Calculated properties

single HCl molecule on a suspended graphene membrane with one hydrogen-passivated pore (six atoms of one ring removed, 6 edge sites, one H per site), noncovalently adsorbed by r²SCAN+rVV10 → distance between the center of mass and the sheet midplane 2.41 Å, in-plane c.m. offset from the middle of the defect 0.61 Å, angle between the line from the molecule's Cl to its H and the normal that points away from the sheet 114 degrees, Bader net charge Q_mol on the molecule 0.00 e, shortest H(molecule)–C(sheet) distance 2.41 Å, shortest distance from the molecule's H to the sheet's H 2.27 Å